the Zr-Pd-Al compound ZrPd4Al3 in R-3m, rhombohedral was studied in rev-vdW-DF2, where its calculated E_gap equals 0.00 eV. Within HSE03, the (100) surface plane of magnesium cadmium oxide (MgCd4O5) in I-4, tetragonal (t_film = 11.8 Å) is found to have a calculated E_gap of 0.74 eV. HNiOCl in R3m, rhombohedral was studied in HSE06, where its calculated E_gap equals 4.40 eV. a BiAs3Se6(010) slab in P21/m, monoclinic (t_film = 5.7 Å) was studied in HISS+SOC, where its calculated E_gap equals 1.02 eV. calcium lanthanum sulfide (CaLaS2) in P4/mmm, tetragonal was studied in HSE06, where its calculated E_gap equals 0.00 eV. Within r2SCAN, the (101) surface plane of calcium nickel silver germanide (CaNiAgGe) in P4/nmm, tetragonal (t_film = 11.0 Å) is found to have a calculated E_gap of 0.00 eV. Within HSE06, the (100) surface of Y5SiSe5 in C2/m (12.1 Å film) is found to have a calculated E_gap of 0.00 eV. Ir4Rh5 in I4/mmm was studied in r²SCAN+SOC, where its calculated E_gap equals 0.00 eV. hafnium nickel germanide (Hf3Ni2Ge4) in C2/m, monoclinic was studied in HSE06, where its calculated E_gap equals 0.00 eV. Within BEEF-vdW, a CuZn2P2O8(001) slab in P-1, triclinic (t_film = 18.4 Å) is found to have a calculated E_gap of 0.87 eV. The (010) surface plane of Ag-Cu compound AgCu5 in Amm2, orthorhombic (t_film = 5.3 Å) was studied in HSE06, where its calculated E_gap equals 0.00 eV. Within r²SCAN+D3(BJ), potassium rhodium telluride (KRhTe2) in P-3m1, trigonal is found to have a calculated E_gap of 0.71 eV. Within HSE06, the (010) surface plane of barium copper oxide (Ba3Cu2O5) in Immm, orthorhombic (t_film = 4.0 Å) is found to have a calculated E_gap of 0.47 eV. The (10-10) surface plane of gold bismuth antimonide (AuBi2Sb) in R-3m, rhombohedral (t_film = 7.4 Å) was studied in HISS, where its calculated E_gap equals 0.00 eV. The (010) surface of Hg2Zn2STe3 in Cm (8.7 Å film) was studied in HSE12, where its calculated E_gap equals 2.19 eV. Au5Cu6Zn in Immm was studied in HSE06, where its calculated E_gap equals 0.00 eV. Within HSE06, the (10-10) surface of CsMnBr3 in P63/mmc (19.6 Å film) (remark: not the ground state) is found to have a calculated E_gap of 3.93 eV. a La3PSe2(001) slab in Immm, orthorhombic (t_film = 6.4 Å) was studied in HSE06, where its calculated E_gap equals 0.00 eV. Within HSE06+D3(BJ), BiGaSnTe in R3m (remark: doubtful) is found to have a calculated E_gap of 0.28 eV. Within GAM, the Ca-Mg-Ag compound Ca3MgAg2 in P4/mmm, tetragonal is found to have a calculated E_gap of 0.00 eV. Within HSE06, a (10-10) slab of manganese aluminum oxide (Mn2AlO6) (thickness ≈ 8 Å, indices referred to the ordered cell, Zn substituted for the outermost Mn) is found to have a calculated E_gap of 0.00 eV. Within HISS, the (110) surface plane of barium silver antimonide (BaAg3Sb2) in C2/m, monoclinic (t_film = 4.4 Å) is found to have a calculated E_gap of 0.40 eV. Within HSE12s, V5MnRu4 in P4/mmm is found to have a calculated E_gap of 0.00 eV. Within HSE06, the (110) surface plane of Mg-Ta-Ru-Ir compound MgTaRuIr in F-43m, cubic (t_film = 15.4 Å) is found to have a calculated E_gap of 0.00 eV. strontium nickel silicide (SrNiSi2) in R-3m, rhombohedral was studied in TM, where its calculated E_gap equals 0.00 eV. Within HSEsol, the (101) surface plane of Ir-Cu compound Ir4Cu in I4/m, tetragonal (t_film = 12.8 Å) is found to have a calculated E_gap of 0.00 eV. the Ti-Fe-Co-In compound Ti4FeCoIn2 in P-1, triclinic was studied in HSE03, where its calculated E_gap equals 0.00 eV. The (11-20) surface plane of Ba-La-Co compound BaLa2Co in P-3m1, trigonal (t_film = 6.1 Å) was studied in r2SCAN, where its calculated E_gap equals 0.00 eV. a Hg3ZrSe2Br6(001) slab in P21/c, monoclinic (t_film = 13.5 Å) was studied in HSE06, where its calculated E_gap equals 2.54 eV. Within HSE06, the (010) surface of Hf2ZrRhAu2Al3 in Amm2 (5.8 Å film) is found to have a calculated E_gap of 0.00 eV. Within AM05, the La-Pd-Pt-Al compound LaPdPt3Al3 in P2/m, monoclinic is found to have a calculated E_gap of 0.00 eV. Within optB86b-vdW, iron hafnium silicide (Fe2HfSi2) in Pbcm, orthorhombic is found to have a calculated E_gap of 0.00 eV.